Simulation summary

La3NiRh2InSn2 in Amm2 by DFT-r2SCAN -> mean Bader charge (La) 1.39 e, mean Bader charge (Ni) -0.69 e, mean Bader charge (Rh) -1.29 e, mean Bader charge (In) -0.21 e, mean Bader charge (Sn) -0.35 e